Simulation summary

We ran SCAN on Cu₂O₂₄P₆TeTi₃ (R3) (remark: doubtful: it includes the strain energy of another functional's geometry) and found that its energy of formation is -2.41 eV per atom.

When Cr₅W₂ (C2/m) is calculated with DFT-PBE (remark: doubtful: it includes the strain energy of another functional's geometry), the energy of formation is 0.14 eV per atom.

We ran DFT-PBE on GeSi7 (Cmm2) and found that its energy of formation is 0.11 eV per atom.

When AgAsK₂ (Cmcm) is calculated with DFT-PBE, the energy of formation is -0.41 eV per atom.

We ran rSCAN on CoCuNi₄ (Cm) (remark: doubtful: it includes the strain energy of another functional's geometry) and found that its energy of formation is 0.06 eV per atom.

We ran DFT-PBEsol on AuCoMn₂ (P4/mmm) (remark: not the ground state) and found that its energy of formation is 0.08 eV per atom.

When AlB₂GaN₄ (Amm2) is calculated with DFT-PBE, the energy of formation is -0.66 eV per atom.

When Ca₂GeN₄Ti (I-4) is calculated with DFT-PBEsol, the energy of formation is -1.09 eV per atom.